Calculations on P at the Σ5 (001) twist grain boundary in fcc Ir (1.35 solute atoms per nm²) with PBEsol (remark: the same calculation in r2SCAN missed its lab check) yield a lowest segregation energy E_seg,min with respect to the most stable solute site in bulk Ir (negative if bound) of -1.50 eV.